With RPBE//rev-vdW-DF2, we obtain for additional H adatom on Ru(0001) already carrying 13.8 H atoms/nm² (simulation cell of 1.02 nm² in the surface plane) (remark: the same calculation in rev-vdW-DF2 missed its lab check on clean surfaces) a formation energy with H2(g) as the reference state of -0.35 eV and a weakening of adsorption relative to the clean surface (positive if weaker) of 0.12 eV.